Calculated properties

compound	functional	remark	base-10 logarithm of the per-site reverse rate constant in s⁻¹ at 300 °C and unit coverages
Al(CH3)I* → Al(CH3)* + I* on Mo(321)	harmonic transition-state theory on rev-vdW-DF2	this method missed its lab check on barriers; no saddle, as the path falls straight to the products; a reactant or product has no intact minimum	11.8
the reaction Mo(HCl)(NH)Cl3* → Mo(NH)Cl3* + HCl* on Mo/N-terminated β-Mo2N(001)	harmonic transition-state theory on optB88-vdW//rev-vdW-DF2	the same calculation in rev-vdW-DF2 missed its lab check on barriers; the program warned about an electronic state; only an estimate, as no saddle converged	8.6
the reaction MoH(Cp)* → MoH* + (Cp)* on Si-terminated tetragonal MoSi2(112)	harmonic transition-state theory on optB88-vdW//rev-vdW-DF2	the same calculation in rev-vdW-DF2 missed its lab check on barriers; the surface itself rearranges; no saddle, and the path may rise further	13.0
the reaction Ti(CH3)2* → Ti(CH2)(CH3)* + H* on Si-terminated C49-TiSi2(021) (axes a < c < b)	harmonic transition-state theory on RPBE//rev-vdW-DF2	the barrier may be far too high, as the path may not begin at the reactant's lowest pose	4.3